Calculated properties

Compound  System  Functional  Remark  Result
abstraction reaction SiH2Cl2 + O → SiHCl2 + OH in the gas phase  -  PBE0-D3(BJ)//ωB97X-D3(BJ)  the same calculation in ωB97M-V missed its lab check on activation energies  ΔH‡(298 K) relative to separated reactants on the triplet surface -13.9 kJ/mol
gas-phase reaction TaCl4(NEtMe) → TaCl4(NHMe) + C2H4  -  ωB97M(2)//PBE0-D3(BJ)  not checked against measurements  one-step activation enthalpy at 298 K 259.1 kJ/mol
gas-phase oxidative addition Pt(CH3)2(cod) + H2 → PtH2(CH3)2(cod)  cod: 1,5-cyclooctadiene  PW6B95-D3(BJ)//ωB97X-D3(BJ)  the same calculation in ωB97M-V missed its lab check on activation energies  Δ‡H at 298 K (singlet PES, referenced to separated reactants) 114.4 kJ/mol
gas-phase oxidative addition of CH4 to RhCl(PF3)2 to form RhH(CH3)Cl(PF3)2  -  r2SCAN-D4//ωB97X-D3(BJ)  the same calculation in ωB97M-V missed its lab check on activation energies; part of the path wasn't followed, so the barrier may be higher  Δ‡H at 298 K (singlet PES, referenced to separated reactants) 53.2 kJ/mol
gas-phase reaction AlCl3 + H2S → AlCl2(SH) + HCl  -  r2SCAN-D4//ωB97M-V  not checked against measurements; the saddle lies below the separated products; the barrier from the reactants' complex may be much higher  HTS − ΣH(separated reactants) at 298 K, one step -5.5 kJ/mol
gas-phase reaction Ti(OMe)4 + H2 → TiH(OMe)3 + MeOH  -  ωB97M-V//PBE0-D3(BJ)  not checked against measurements  HTS − ΣH(separated reactants) at 298 K, one step 138.7 kJ/mol; one-step free-energy barrier at T = 298 K and p = 1 bar, measured from the isolated reactants 177 kJ/mol; one-step free-energy barrier at T = 500 K and p = 1 bar, measured from the isolated reactants 202 kJ/mol; one-step free-energy barrier at T = 700 K and p = 1 bar, measured from the isolated reactants 226 kJ/mol
gas-phase reaction Ga(NEt2) → Ga(NHEt) + C2H4  -  CCSD(T)//PBE0-D3(BJ)  not checked against measurements; a lower saddle may have been missed  one-step activation enthalpy at 298 K 275.5 kJ/mol
homogeneous gas reaction in which WCl5 and SiH2Cl2 swap ligands to yield WHCl4 and SiHCl3  -  PW6B95-D3(BJ)//ωB97X-D3(BJ)  not checked against measurements; strong spin-orbit coupling is left out  activation enthalpy at 298 K relative to the separated reactants on the doublet surface 46.2 kJ/mol